We ran LAK ΔSCF on r2SCAN geometries on an O atom (neighbours Ga at 1.82 Å (which has 4 O), Ga at 1.85 Å (4 O), Ga at 2.01 Å (4 O); 2.6 Å from the defect) at interstitial H (charge -1; as H on metal; nearest metals Ga at 1.6 Å, In at 2.7 Å, Ga at 2.7 Å, Ga at 2.9 Å and Zn at 2.9 Å) in a-InGaZnO4 (low density, 5.24 g/cc) (remark: not checked against measurements; a learned potential made the glass; usually not the lowest form at this charge; without the cell's charged background, about 0.2 eV higher per unit of positive charge) and found that its core-electron binding energy shift ΔCEBE of O 1s from the O mean in the defect-free film is 0.32 eV. We ran r2SCAN ΔSCF on HSE06 geometries on an O atom (bonded to 1 H at 0.96 Å and 1 Si at 1.61 Å with an angle of 115°; 3.8 Å into the amorphous SiO2 from the interface) in a stack of SiO2 on (001)-oriented Si (remark: atoms' shifts narrowly missed their lab check; one small model of the interface) and found that its core-level shift (CLS) of O 1s from its mean binding energy at interior sites of the amorphous SiO2 is -0.13 eV. We ran r2SCAN ΔSCF on r2SCAN+rVV10 geometries on an O atom (in C5H2F6O2; bonded to C, and to Si of the surface; accepting an H bond from O) of reacted hexafluoroacetylacetone (enol) (turned into C6H5F6O2 (with CH3 from the slab, on Si)) on trimethylsilylated α-cristobalite SiO2(101) (2.4 OSiMe3/nm², 2.4 OH/nm²) (0.61 nm⁻² coverage) (remark: not checked against measurements; one of several forms of this termination; other products may be lower) and found that its core-level O 1s binding-energy shift (relative to O bonded to C in gaseous Hhfac) is -1.54 eV, its initial-state part of the O 1s shift (relative to O bonded to C in gaseous Hhfac) is -0.96 eV and its final-state (screening) part of the O 1s shift (relative to O bonded to C in gaseous Hhfac) is -0.58 eV. We ran r2SCAN ΔSCF on HSE06 geometries on an O atom (bonded to 1 Si at 1.61 Å and 2 Zr at 2.11 to 2.27 Å; 0.4 Å into the amorphous SiO2 from the SiO2/ZrO2 interface nearest the channel's lower face) in a stack of ZrO2/SiO2 on Si(001) (remark: atoms' shifts narrowly missed their lab check; one small model of the interface) and found that its O 1s core-level shift (CLS) from the average BE inside the amorphous SiO2 covering the channel's upper face is -0.57 eV. When F on O's site next to a vacancy of O in monoclinic ZrO2 [P21/c] (charge -1, on the O site with 4 Zr at 2.15 to 2.27 Å and the O site with 3 Zr at 2.05 to 2.16 Å, atom: O with 3 Zr at 2.05 to 2.15 Å, 3.6 Å from the defect) is calculated with PBEsol ΔSCF on r2SCAN geometries (remark: such values missed their lab check; less sure, as charge may have moved towards the hole), the ΔEB(O 1s) relative to the same site in the perfect lattice is -0.39 eV and the O 1s core-level binding energy shift relative to the average over O sites in the perfect crystal is -0.62 eV. When an O atom (bonded to 3 Al at 1.75 to 1.98 Å; 4.5 Å from the defect's centre; 1.9 Å into the amorphous Al2O3 from the interface) at an O vacancy (charge 0; 0.6 Å into the amorphous ZrO2 from the interface) in a stack of all-amorphous ZrO2-on-Al2O3 stack is calculated with PBEsol ΔSCF on HSE06 geometries (remark: atoms' shifts narrowly missed their lab check; one small model of the interface), the O 1s binding energy shift with respect to the same atom without the defect is -0.02 eV, the O 1s ΔBE, initial-state part (with defect minus without, same atom) is 0.00 eV and the O 1s chemical shift due to final-state effects, relative to the same atom in the defect-free system is -0.02 eV. We ran HSE06 ΔSCF on r2SCAN geometries on the O atom (of those within 4 Å) whose 1s level changes most at an O vacancy (charge 0) in amorphous Ga-Zn mixed oxide with a molar Ga-to-Zn ratio of 2:1 (remark: not checked against measurements; a learned potential made the glass; some sites include a lasting rearrangement of the glass) and found that its mean O 1s binding energy of 6 sites minus that of all O atoms in the defect-free film is -0.50 eV, its O 1s chemical shift with respect to the average O 1s binding energy in the defect-free film, lowest of 6 sites is -1.42 eV, its highest of 6 site-resolved oxygen 1s binding-energy shifts, with the oxygen mean in the defect-free film taken as zero is 0.29 eV and its 1-standard-deviation spread of the O 1s XPS chemical shift over 6 sites is 0.69 eV. We ran PBEsol ΔSCF on r2SCAN geometries on an O atom (bonded to 1 H at 0.97 Å, 1 Ti at 2.00 Å and 1 Hf at 2.39 Å; bonded to the added H; 2.1 Å into the amorphous HfO2 from the electrode's outer plane) at interstitial H (2.4 Å into the amorphous HfO2 from the electrode's outer plane) in a stack of sandwich of non-crystalline HfO2 between TiN(001) slabs (oxygen content raised by 5.2 atoms per nm²) (remark: atoms' shifts narrowly missed their lab check; one small model of the interface; the stack has a lower, rebuilt form; the shift's zero is unsure by a few tenths of an eV) and found that its EB(O 1s) − ⟨EB⟩(O 1s in defect-free amorphous HfO2, 3–5.5 Å from the metal) is 0.93 eV, its O 1s initial-state BE shift relative to the average for atoms between 3 and 5.5 Å from the metal in pristine amorphous HfO2 is 0.77 eV and its final-state relaxation contribution to the O 1s BE shift relative to the average for atoms 3 to 5.5 Å from the metal in pristine amorphous HfO2 is 0.16 eV.